At the DD-PBE0 on HSE06 geometries level, the complex formed by a tungsten atom occupying a hafnium lattice site and hydrogen in an interstitial position in monoclinic hafnium dioxide in P21/c, monoclinic (charge 0, spin 1/2, about C1 symmetry, nucleus: W with 1 H at 1.64 Å and 7 O at 2.01 to 2.23 Å, part of the defect and with the most spin) (remark: transition-metal guests' couplings missed their lab check; the orbital term is left out, and may be large; the isotropic part lacks core polarization) shows an axial ¹⁸³W hyperfine coupling b (A∥ = a + 2b) of -32.8 MHz.